- Co3Se4V (space group P-43m): DFT (PBEsol) Poisson's ratio from the Hill-averaged bulk and shear moduli 0.353
- MoSe4Sn (space group Cm), 2D sheet, 4-layer stack: hybrid DFT (HSE06) computed energy gap 0.00 eV
- IrRh2Zn (space group I-4m2), (100) slab, 3.8 Å slab: rVV10 density of states N(E) averaged over approximately EF ± 0.2 eV 1.196 states/eV per atom
- AsC2SeTi4 (space group P-6m2), neutral vacancy on the C sublattice (VC), cell size N_atoms = 32: optB88-vdW density of states N(E) averaged over approximately EF ± 0.4 eV 0.509 states/eV per atom
- Pd12Ti3Y (space group P4/mmm), neutral antisite Pd on the Ti sublattice (PdTi) (site 1 of 2), 32-site supercell, all Δμ = 0 relative to the elemental phases: mBEEF (remark: doubtful: it includes the strain energy of another functional's geometry) formation energy E_f 2.96 eV
- Ba2Cu2S5Th (space group C2/m), (010) slab, 4.1 Å slab: hybrid DFT (HSE06) EA 2.00 eV
- Nb3NiTa2 (space group R-3m): DFT (PBEsol) average volume per atom 16.8 Å^3/atom
- Ag2In (space group P-6m2), neutral vacancy on the Ag sublattice (VAg) (site 3 of 4), cell size N_atoms = 48: DFT (r2SCAN) average outward displacement of the defect's nearest neighbors -0.035 angstrom, greatest distance moved by any host atom 0.075 angstrom
- Pb6SnTe7 (space group R-3), substitutional Cl on the Te site (ClTe) (next to 5 Pb and 1 Sn), 1 of 14 replaced: DFT (r2SCAN) lattice parameter along the a axis 12.16 angstrom, unit cell dimension c 11.36 angstrom, mean distance between the dopant and its 6 nearest neighbours 3.311 angstrom, relative change in volume per atom -0.116 %
- Mo3Ru5 (space group P-6m2): DFT (r2SCAN) average volume per atom 14.3 Å^3/atom
- Y2NBi (space group P4/nmm), (100) surface, 4.5 Å film: DFT (r2SCAN) surface energy per unit area 0.96 J m⁻²
- Al10As2GaInN10 (space group P1): PET-OMat-S (machine-learned potential) polycrystalline shear modulus in the Voigt-Reuss-Hill approximation 72.72 GPa, isotropic Young's modulus in the Voigt–Reuss–Hill (VRH) scheme 185.2 GPa, highest Γ-point phonon frequency of the simulation cell 727.8 1/cm, enthalpy of mixing ΔH_mix from the Cm end members GaAl5N5As and InAl5N5As 0.102 meV atom⁻¹, Poisson's ratio from the Hill-averaged bulk and shear moduli 0.274, Vickers hardness HV from an empirical formula 10.98 GPa